When LuInGa2O6 in Pna21 is calculated with r2SCAN meta-GGA, the maximum eigenvalue of the hole effective-mass tensor is 43.39 mₑ, the splitting between the top two valence bands at the VBM is 0.00 eV, the minimum energy separation to the next conduction band for states near the CBM is 1.76 eV, the smallest separation ΔE_min to the next band for near-edge hole states is 0.00 eV, the energy separation between the CBM and the opposite-spin conduction band edge is 0.00 eV and the depth of the highest opposite-spin valence state below the valence band maximum is 0.00 eV.

We ran r2SCAN meta-GGA on Li2CaGeO4 in I-42m and found that its maximum eigenvalue of the hole effective-mass tensor is 2.89 mₑ, its splitting between the top two valence bands at the VBM is 0.30 eV, its minimum energy separation to the next conduction band for states near the CBM is 1.84 eV and its smallest separation ΔE_min to the next band for near-edge hole states is 0.25 eV.

We ran r2SCAN+rVV10 on orthorhombic AgBr3Rb2 in Pnma, no. 62 (remark: or more) and found that its maximum eigenvalue of the hole effective-mass tensor is 50 mₑ.

When orthorhombic Hg3Rb2Se4 in C222, no. 21 is calculated with r2SCAN+rVV10, the maximum eigenvalue of the hole effective-mass tensor is 2.27 mₑ, the splitting between the top two valence bands at the VBM is 0.31 eV, the minimum energy separation to the next conduction band for states near the CBM is 1.15 eV and the smallest separation ΔE_min to the next band for near-edge hole states is 0.21 eV.

We ran r2SCAN meta-GGA on scheelite-type MoO4Pb and found that its maximum eigenvalue of the hole effective-mass tensor is 3.64 mₑ, its splitting between the top two valence bands at the VBM is 0.61 eV, its minimum energy separation to the next conduction band for states near the CBM is 0.44 eV and its smallest separation ΔE_min to the next band for near-edge hole states is 0.20 eV.

When Ag4BrCl3 in Pm-3m is calculated with r2SCAN meta-GGA, the maximum eigenvalue of the hole effective-mass tensor is 0.778 mₑ, the splitting between the top two valence bands at the VBM is 0.00 eV, the heaviest directional mass among electrons and holes is 0.78 mₑ and the max(m*_DOS,e, m*_DOS,h) is 1.72 mₑ.

We ran r2SCAN meta-GGA on InSnSeCl in Pmn21 and found that its maximum eigenvalue of the hole effective-mass tensor is 9.08 mₑ, its splitting between the top two valence bands at the VBM is 0.32 eV, its minimum energy separation to the next conduction band for states near the CBM is 0.66 eV, its smallest separation ΔE_min to the next band for near-edge hole states is 0.00 eV and its r2SCAN mean in-plane electron effective mass m_e* is 0.18 mₑ.

We ran r2SCAN+rVV10 on rhombohedral BaPbS2 in R-3m, no. 166 and found that its maximum eigenvalue of the hole effective-mass tensor is 0.78 mₑ, its splitting between the top two valence bands at the VBM is 0.78 eV, its minimum energy separation to the next conduction band for states near the CBM is 1.26 eV, its smallest separation ΔE_min to the next band for near-edge hole states is 0.67 eV, its energy separation between the CBM and the opposite-spin conduction band edge is 0.00 eV and its depth of the highest opposite-spin valence state below the valence band maximum is 0.00 eV.

We ran a calculation of effective masses (r2SCAN on HSE06+D3's structure, without spin-orbit coupling) on trigonal Br4CdGeSb2 in P3m1, no. 156 (remark: or more) and found that its maximum eigenvalue of the hole effective-mass tensor is 50 mₑ.

We ran r2SCAN+rVV10 on tetragonal GeP2 in I-42m, no. 121 and found that its maximum eigenvalue of the hole effective-mass tensor is 0.57 mₑ, its splitting between the top two valence bands at the VBM is 0.63 eV, its minimum energy separation to the next conduction band for states near the CBM is 0.61 eV, its smallest separation ΔE_min to the next band for near-edge hole states is 0.37 eV and its limited conduction-band density-of-states mass is 1.02 mₑ.

We ran r2SCAN+rVV10 on BiCrS3 in R3c and found that its maximum eigenvalue of the hole effective-mass tensor is 0.87 mₑ, its splitting between the top two valence bands at the VBM is 0.54 eV, its minimum energy separation to the next conduction band for states near the CBM is 0.00 eV and its smallest separation ΔE_min to the next band for near-edge hole states is 0.39 eV.

When rhombohedral Ca3NSb in R-3m, no. 166 is calculated with r2SCAN meta-GGA, the maximum eigenvalue of the hole effective-mass tensor is 0.48 mₑ, the splitting between the top two valence bands at the VBM is 0.23 eV, the minimum energy separation to the next conduction band for states near the CBM is 0.00 eV, the smallest separation ΔE_min to the next band for near-edge hole states is 0.18 eV, the energy separation between the CBM and the opposite-spin conduction band edge is 0.00 eV and the depth of the highest opposite-spin valence state below the valence band maximum is 0.00 eV.

We ran r2SCAN meta-GGA on YAgS2 in R-3m and found that its maximum eigenvalue of the hole effective-mass tensor is 0.76 mₑ, its splitting between the top two valence bands at the VBM is 0.39 eV, its smallest direct gap between the first and second conduction bands near the band edge is 1.28 eV, its smallest separation ΔE_min to the next band for near-edge hole states is 0.00 eV, its energy separation between the CBM and the opposite-spin conduction band edge is 0.00 eV and its depth of the highest opposite-spin valence state below the valence band maximum is 0.00 eV.

We ran r2SCAN+rVV10 on orthorhombic HgS2Zn in Pmc21, no. 26 and found that its maximum eigenvalue of the hole effective-mass tensor is 1.57 mₑ, its splitting between the top two valence bands at the VBM is 0.13 eV, its minimum energy separation to the next conduction band for states near the CBM is 1.17 eV, its smallest separation ΔE_min to the next band for near-edge hole states is 0.04 eV and its average effective mass of the heavier carrier is 0.67 mₑ.

When B2 ClTl is calculated with r2SCAN meta-GGA, the maximum eigenvalue of the hole effective-mass tensor is 0.502 mₑ, the splitting between the top two valence bands at the VBM is 1.18 eV, the average effective mass of the heavier carrier is 0.50 mₑ and the electron–hole mass asymmetry (larger mean mass divided by smaller) is 1.93. Experiment gives ClTl (Pm-3m) a hole mass of 0.58 m_e (along [100], polaron mass, X point, parallel to 100, cyclotron resonance).

We ran a calculation of effective masses (r2SCAN on HSE06+D3's structure, without spin-orbit coupling) on alpha-ClNZr in Pmmn, no. 59 and found that its maximum eigenvalue of the hole effective-mass tensor is 28.25 mₑ, its DOS effective mass m_d* for holes is 1.48 mₑ, its splitting between the top two valence bands at the VBM is 0.98 eV and its smallest separation ΔE_min to the next band for near-edge hole states is 0.95 eV.

When orthorhombic Ba4OSb2 in Cmcm, no. 63 is calculated with r2SCAN meta-GGA, the maximum eigenvalue of the hole effective-mass tensor is 5.09 mₑ, the splitting between the top two valence bands at the VBM is 0.00 eV, the minimum energy separation to the next conduction band for states near the CBM is 0.42 eV, the smallest separation ΔE_min to the next band for near-edge hole states is 0.00 eV, the energy separation between the CBM and the opposite-spin conduction band edge is 0.00 eV and the depth of the highest opposite-spin valence state below the valence band maximum is 0.00 eV.

We ran r2SCAN meta-GGA on alpha-BLi3N2 (remark: or more) and found that its maximum eigenvalue of the hole effective-mass tensor is 50 mₑ.

When orthorhombic AtBi2IS2 in Pmm2, no. 25 is calculated with r2SCAN+rVV10, the maximum eigenvalue of the hole effective-mass tensor is 2.11 mₑ, the splitting between the top two valence bands at the VBM is 0.45 eV, the minimum energy separation to the next conduction band for states near the CBM is 0.01 eV, the smallest separation ΔE_min to the next band for near-edge hole states is 0.13 eV and the mean conduction-band effective mass parallel to the layers is 0.17 mₑ.

We ran r2SCAN meta-GGA on monoclinic AgAuCl4 in C2/c, no. 15 and found that its maximum eigenvalue of the hole effective-mass tensor is 6.40 mₑ, its splitting between the top two valence bands at the VBM is 0.19 eV, its minimum energy separation to the next conduction band for states near the CBM is 0.00 eV, its smallest separation ΔE_min to the next band for near-edge hole states is 0.00 eV, its r2SCAN-calculated heaviest directional mass among electrons and holes is 10.22 mₑ and its larger m*_DOS of the two carrier types (r2SCAN) is 6.08 mₑ.

We ran r2SCAN meta-GGA on trigonal Al2CdTe4 in P-3m1, no. 164 (remark: or more) and found that its maximum eigenvalue of the hole effective-mass tensor is 50 mₑ.

When demicheleite-(Br) (BiBrS) is calculated with r2SCAN meta-GGA, the maximum eigenvalue of the hole effective-mass tensor is 2.41 mₑ, the splitting between the top two valence bands at the VBM is 0.33 eV, the minimum energy separation to the next conduction band for states near the CBM is 0.00 eV, the smallest separation ΔE_min to the next band for near-edge hole states is 0.00 eV and the limited conduction-band density-of-states mass m_d from r²SCAN is 1.37 mₑ.

We ran r2SCAN meta-GGA on tetragonal O4Rb3V in I-42m, no. 121 (remark: or more) and found that its maximum eigenvalue of the hole effective-mass tensor is 50 mₑ.

We ran r2SCAN meta-GGA on triclinic Br6HgPb2 in P-1, no. 2 and found that its maximum eigenvalue of the hole effective-mass tensor is 4.98 mₑ, its DOS effective mass m_d* for holes is 6.20 mₑ, its splitting between the top two valence bands at the VBM is 0.33 eV and its smallest separation ΔE_min to the next band for near-edge hole states is 0.02 eV.

When hexagonal NNaSn in P63mc, no. 186 is calculated with r2SCAN meta-GGA, the maximum eigenvalue of the hole effective-mass tensor is 2.77 mₑ, the splitting between the top two valence bands at the VBM is 1.03 eV, the minimum energy separation to the next conduction band for states near the CBM is 1.32 eV and the smallest separation ΔE_min to the next band for near-edge hole states is 0.28 eV.

We ran r2SCAN meta-GGA on monoclinic O4SbTa in C2/c, no. 15 and found that its maximum eigenvalue of the hole effective-mass tensor is 2.42 mₑ, its splitting between the top two valence bands at the VBM is 0.49 eV, its minimum energy separation to the next conduction band for states near the CBM is 0.27 eV and its smallest separation ΔE_min to the next band for near-edge hole states is 0.39 eV.

We ran r2SCAN+rVV10 on trigonal PbSe3Sr2 in P-3m1, no. 164 and found that its maximum eigenvalue of the hole effective-mass tensor is 0.71 mₑ, its splitting between the top two valence bands at the VBM is 0.54 eV, its minimum energy separation to the next conduction band for states near the CBM is 1.26 eV, its smallest separation ΔE_min to the next band for near-edge hole states is 0.46 eV, its energy separation between the CBM and the opposite-spin conduction band edge is 0.00 eV and its depth of the highest opposite-spin valence state below the valence band maximum is 0.00 eV.

We ran r2SCAN+rVV10 on monoclinic Br2IIr in C2/m, no. 12 and found that its maximum eigenvalue of the hole effective-mass tensor is 1.97 mₑ, its splitting between the top two valence bands at the VBM is 0.80 eV, its minimum energy separation to the next conduction band for states near the CBM is 0.01 eV, its smallest separation ΔE_min to the next band for near-edge hole states is 0.53 eV and its average in-plane hole effective mass is 1.04 mₑ.

When trigonal I4PtTe2Zn2 in P-3m1, no. 164 is calculated with r2SCAN meta-GGA, the maximum eigenvalue of the hole effective-mass tensor is 7.28 mₑ, the splitting between the top two valence bands at the VBM is 0.52 eV, the minimum energy separation to the next conduction band for states near the CBM is 0.16 eV, the smallest separation ΔE_min to the next band for near-edge hole states is 0.15 eV and the mean intralayer effective mass of holes with the r²SCAN functional is 0.76 mₑ.

When wurtzite AlSb in P63mc, no. 186 is calculated with r2SCAN+rVV10, the maximum eigenvalue of the hole effective-mass tensor is 0.81 mₑ, the splitting between the top two valence bands at the VBM is 0.00 eV, the minimum energy separation to the next conduction band for states near the CBM is 0.13 eV, the smallest separation ΔE_min to the next band for near-edge hole states is 0.00 eV, the energy separation between the CBM and the opposite-spin conduction band edge is 0.00 eV and the depth of the highest opposite-spin valence state below the valence band maximum is 0.00 eV. In the lab, AlSb (F-43m) shows a hole mass of 0.4 m_e.

We ran r2SCAN meta-GGA on monoclinic PbS2Se2Sn3 in Pm, no. 6 and found that its maximum eigenvalue of the hole effective-mass tensor is 4.57 mₑ, its splitting between the top two valence bands at the VBM is 0.28 eV, its minimum energy separation to the next conduction band for states near the CBM is 0.60 eV, its smallest separation ΔE_min to the next band for near-edge hole states is 0.10 eV and its r2SCAN mean in-plane electron effective mass m_e* is 0.18 mₑ.

We ran r2SCAN+rVV10 on monoclinic GeS4Sr3 in Cm, no. 8 and found that its maximum eigenvalue of the hole effective-mass tensor is 3.23 mₑ, its splitting between the top two valence bands at the VBM is 1.54 eV, its minimum energy separation to the next conduction band for states near the CBM is 0.44 eV and its smallest separation ΔE_min to the next band for near-edge hole states is 1.36 eV.